Computed values

SnGe in Pmma
functional: PBEsol
elastic Debye temperature: 237.9 K